Computed values

At the r2SCAN+rVV10 level, a film of rock-salt InTe(100) on cubic MgTe2(100) shows a shortest interfacial contact distance of 3.01 angstrom and an interface dipole potential step ΔV of -0.18 eV.
At the r2SCAN+rVV10 level, P4/mmm NbIr(101) on R-3c Fe2O3(0001) shows a shortest interfacial contact distance of 2.07 angstrom and an interface dipole potential step ΔV of 0.94 eV.